Computed values

| Compound | Symmetry | Case | Theory | Remark | Result |
|---|---|---|---|---|---|
| a-Al2O3 (7.2 F/nm²) | - | F atom (bonded to Si, and to Al of the surface; F-Si 1.73 Å, F-surface Al 1.98 Å) of intact adsorbed SiF4, coverage 0.90 per nm² | r2SCAN ΔSCF on r2SCAN+rVV10 geometries | not checked against measurements; one small patch, and a learned potential made the glass; the surface is metastable, as it has a lower form; at best metastable, as a reacted form is lower; a bond of the surface opens | F 1s binding energy shift relative to F bonded to Si in gas-phase SiF4 -1.15 eV; initial-state F 1s chemical shift referenced to Si-bonded F in the free SiF4 molecule 0.53 eV; F 1s final-state shift (screening part only) vs. Si-bonded F in SiF4(g) -1.68 eV |
| near-interface oxygen vacancy in a-SiO2/a-InGaZnO4, structural model 2 | - | 1.3 Å into the amorphous InGaZnO4 from interface 2, total charge 0, reaction: the O vacancy + H2 → 2 H on its cations | HISS | one path at one site in one model; an end point may not be fully relaxed; not checked against measurements | formation energy of the final state from the neutral site and gas-phase H2 0.20 eV |
| SiBr3(a) → SiBr2(a) + Br(a) on the Si-terminated (10-12) face of TaSi2 | - | - | optB88-vdW//rev-vdW-DF2 | the same calculation in rev-vdW-DF2 missed its lab check | activation barrier relative to the adsorbed reactant 0.16 eV |
| an isolated pair of neutral Lu and Bi atoms | - | lowest electronic state found, relative to the separate atoms | scalar-relativistic CCSD(T) | not checked against measurements; lacks spin-orbit coupling, which matters here | interaction energy at a separation of 2 Å 4.285 eV; interaction energy at a separation of 2.2 Å 0.345 eV; interaction energy at a separation of 2.4 Å -1.386 eV; interaction energy at a separation of 2.6 Å -1.929 eV |
| gas-phase dissociative electron attachment e⁻ + ZrCl(OMe)3 → Zr(OMe)3⁻ + Cl | - | - | r2SCAN-D4//ωB97X-D3(BJ) | not checked against measurements | thermochemical threshold at 0 K 5.00 eV |
| gaseous MoO2(OMe)2 | - | - | PBE0-D3(BJ) | - | shortest centre–ligand Mo–O bond length 1.680 Å; longest molybdenum-oxygen distance from centre to ligand 1.855 Å; IAO charge on the central Mo 1.82 e; net atomic charge of the central molybdenum atom by Bader partitioning 2.71 e |
| InGaZnO4 | #10 | substitutional Ir on the Ga site, Ga and Zn ordered in rows, charge +1, spin 1/2, about Cs symmetry, nucleus: O with 1 Ir at 1.89 Å, 2 Zn at 2.05 to 2.07 Å and 1 Ga at 2.23 Å, 1.89 Å from the atom with the most spin | r2SCAN on HSE06 geometries | - | electric quadrupole interaction constant eQV_zz/h of O-17 -8.32 MHz; site spin magnetisation (Voronoi-cell integration) 0.124 electrons |
| (Mg, Hf)-codoped w-GaN with Mg on 8.33% and Hf on 8.33% of cation sites | - | (0001) film at +2% biaxial strain, one quasi-random Ga40Mg4Hf4N48 cell | r²SCAN | not checked against measurements | a-axis length 3.300 Å; cell parameter c 5.134 Å |
| Co(CH2CHCH)(CO)3(a) → Co(CO)3(a) + CH2CHCH(a) on the cobalt (0001) surface | - | - | harmonic transition-state theory on r2SCAN+rVV10//rev-vdW-DF2 | the same calculation in rev-vdW-DF2 missed its lab check on barriers; a ligand is bound by another atom than usual; its magnetic state may differ from rev-vdW-DF2's; the saddle is mainly another motion than the bond's breaking | log10 of the reverse reaction rate per site in s⁻¹ at unit coverages and 300 °C 7.7 |
| non-polar orthorhombic (Pbcn) Hf0.5Zr0.5O2 with Y on 6.25% of the cation sites and F on 3.12% of the anion sites | - | stress-free, one quasi-random Hf15Zr15Y2O62F2 cell | r²SCAN | not checked against measurements | smallest of the three pseudocubic lattice parameters 4.979 Å; second-longest pseudocubic lattice parameter 5.241 Å; maximum pseudocubic lattice parameter 5.732 Å |
| PH3 on CsCl-type RuSi(110) terminated by both Ru and Si | - | - | detailed balance with unit sticking on RPBE//rev-vdW-DF2 | the same calculation in rev-vdW-DF2 missed its lab check on binding energies; some starts fell apart, so it may be short-lived | desorption rate constant at 200 °C, log10(k/s⁻¹) 6.9; desorption rate constant at 300 °C, log10(k/s⁻¹) 8.3; desorption rate constant at 400 °C, log10(k/s⁻¹) 9.3 |
| columnar-ordered B-substituted wurtzite AlN (B on 16.7% of cation sites, filled columns parallel to the c axis) | - | stress-free, Al40B8N48 cell, single domain | r2SCAN+rVV10 | this method missed its lab check | piezoelectric coefficient d33 4.8 pm/V; piezoelectric coefficient d31 -1.9 pm/V; piezoelectric coefficient d15 -1.3 pm/V; d33,f of a substrate-clamped film along the c axis 3.66 pm/V |
| gas-phase dissociation HfCl3(acac) → HfCl2(acac) + Cl | - | acac: acetylacetonato | PBE0-D3(BJ)//ωB97X-D3(BJ) | not checked against measurements | bond dissociation energy (BDE) at 0 K 4.21 eV |
| (B, Lu)-codoped w-AlN with B on 4.17% and Lu on 4.17% of cation sites | - | stress-free, one quasi-random Al44B2Lu2N48 cell, single domain | r2SCAN+rVV10 | not checked against measurements | piezoelectric stress constant e33 1.52 C/m2; piezoelectric stress constant e31 -0.57 C/m2; piezoelectric stress constant e15 -0.29 C/m2; clamped-film piezoelectric coefficient e31,f -1.05 C/m2 |
| the 180° domain wall on (11-20) in wurtzite Al0.917Mg0.042Ti0.042N | - | the armchair inversion boundary, one random arrangement of 240 sites | PBEsol on r2SCAN+rVV10 geometries | not checked against measurements | domain wall formation energy (DWE) 272 mJ/m²; average activation energy per unit wall area for moving a flat domain wall by one step 263 mJ/m² |
| phosphosilicate glass with one P to eight Si (modelled as Si32P4O74) | - | one CO2 molecule, at one cell's lowest site, centred 2.98 Å from the nearest atom of the undisturbed glass, closest contact C to O 2.97 Å | r2SCAN+rVV10 | not checked against measurements; the glass is a bond-switching model | incorporation energy E_inc (free-gas reference, negative means bound) -0.54 eV; zero-point vibrational energy (ZPVE) correction to the solution energy 0.02 eV |